| crystal | symmetry | theory | bulk modulus B [GPa] |
|---|---|---|---|
| ordered Sr0.5Ca0.5O | #166 | DFT (r2SCAN) | 104 |